1. InGaSnO5 in P2/m, #10, -4.5% (001) biaxial strain, out-of-plane dimension fixed: PBE energy difference ΔE with respect to the unstrained lattice 63.77 meV per atom, average in-plane stress (tensile positive) -18.02 GPa
2. WMoS4, sheet, +1.5% uniaxial strain in its plane, at right angles to a shortest lattice vector: PBEsol energy difference ΔE with respect to the unstrained lattice 2.600 meV per atom, uniaxial membrane stress (negative in compression) 2.024 N/m
3. HfTi3N4 in C2/m, #12, +2.4% (100) biaxial strain, out-of-plane dimension fixed: GFN1-xTB (tight binding) energy difference ΔE with respect to the unstrained lattice 17.66 meV per atom, average in-plane stress (tensile positive) 10.36 GPa
4. CuInSe2 in P-4m2, +2% biaxial strain in the (001) plane, other dimensions held: PBEsol+D3 energy difference ΔE with respect to the unstrained lattice 8.473 meV per atom, average in-plane stress (tensile positive) 2.669 GPa
5. Sn3Si7 in R3m, #160, (0001) plane strained biaxially by -3%: PBEsol energy difference ΔE with respect to the unstrained lattice 21.74 meV per atom, average in-plane stress (tensile positive) -4.907 GPa
6. orthorhombic zinc monoarsenide, under uniaxial strain of +2.4% in the [010] direction: PBE energy difference ΔE with respect to the unstrained lattice 3.369 meV per atom, uniaxial stress (+ tensile, − compressive) 2.380 GPa
7. InAl3AsBi3 in Cm, +2.4% biaxial strain in the (001) plane: PBEsol energy difference ΔE with respect to the unstrained lattice 7.453 meV per atom, average in-plane stress (tensile positive) 1.596 GPa
8. hafnium(IV) oxide (HfO2) in P42/nmc, #137, +1.5% (001) biaxial strain, out-of-plane dimension fixed: PBE energy difference ΔE with respect to the unstrained lattice 8.566 meV per atom, average in-plane stress (tensile positive) 8.343 GPa
9. α-PbO2-type magnesium dihydride, (001) plane strained biaxially by +2%: vdW-DF-cx energy difference ΔE with respect to the unstrained lattice 2.297 meV per atom, average in-plane stress (tensile positive) 1.747 GPa
10. RbZn4As3 in P4/mmm, #123, (001) plane strained biaxially by -0.75%: r²SCAN energy difference ΔE with respect to the unstrained lattice 0.826 meV per atom, average in-plane stress (tensile positive) -0.806 GPa
11. InAlN2 in P3m1, #156, (0001) plane strained biaxially by +1%: PET-OMAD-S (machine-learned potential) energy difference ΔE with respect to the unstrained lattice 2.594 meV per atom, average in-plane stress (tensile positive) 3.128 GPa
12. zirconium(IV) oxide (ZrO2) in Pca21, #29, under uniaxial strain of -1.2% in the [001] direction: rigid-ion Morse (force field) energy difference ΔE with respect to the unstrained lattice 2.238 meV per atom, uniaxial stress (+ tensile, − compressive) -5.204 GPa